compound  symmetry  system  theory  result
GeBi4Te7  P-3m1  -2.4% uniaxial strain along [11-20]  optB86b-vdW  energy relative to the unstrained cell 3.128 meV/atom; uniaxial stress, positive in tension -1.259 GPa
CaN2Cl2  C2/m  +2.4% biaxial strain in the (001) plane, other dimensions held  rVV10  energy relative to the unstrained cell 3.524 meV/atom; mean in-plane stress, positive in tension 0.876 GPa